Simulation summary

[LDA] Ag7In3 (P-1): DOS near EF (about ±0.4 eV) = 0.296 states/eV per atom